DFT results

compound  space group  system  functional  remark  defect formation enthalpy ΔHf [eV]
Ba2Pt6BSb  R-3m  neutral Ba interstitial, 30-atom cell, from the pure elements  r2SCAN  -  1.17
As2Ni4Sc  P4_2/mnm, #136  V_As^{0}, 28-atom cell, from the pure elements  MACE-MPA-0 (machine-learned potential)  -  2.68
Al5Ni2Pt2Ru  P4mm, #99  V_Ni^{0} (14-fold site), 40-atom cell, from the pure elements  r2SCAN  -  1.31
B2CoIrSc  I-4m2, #119  V_Ir^{0}, 25-atom cell, from the pure elements  PBEsol  -  3.42
Li3BaNb4O12  Im-3  neutral O vacancy, 40-atom cell, from the pure elements  HSE06  doubtful: it includes the strain energy of another functional's geometry  6.17
As2B5P2Sb  R3m, #160  V_As^{0} (site 2 of 2), 30-atom cell, from the pure elements  r2SCAN  -  5.71
P2Rh5SnY  P4/mmm, #123  Rh_Sn^{0}, 36-atom cell, from the pure elements  r²SCAN+rVV10  doubtful: it includes the strain energy of another functional's geometry  3.01
InO6SbSr2  C2/m, #12  V_Sr^{0}, 30-atom cell, from the pure elements  MACE-MPA-0+D3(BJ) (machine-learned potential)  -  8.91